When NbWAl10 (P312) is calculated with rSCAN, the E_form is -0.22 eV/atom. We ran r2SCAN on Ba2BiNbO6 (P4/mmm) (remark: doubtful: it includes the strain energy of another functional's geometry) and found that its E_form is -2.58 eV/atom.